Calculated properties

A Ga atom (bonded to 4 O; 2.80 Å from the defect) at an O vacancy (charge 0; the missing O was bonded to 3 Ga; nearest metals Ga at 1.7 Å, Ga at 1.9 Å, Ga at 2.4 Å, Ga at 2.8 Å and Zn at 3.3 Å) in a-InGaZnO4 (cooling rate 3 K/ps) was studied in r²SCAN (remark: such values missed their lab check; a learned potential made the glass), where its ⁷¹Ga C_Q equals 14.9 MHz and its quadrupole asymmetry parameter η equals 0.49.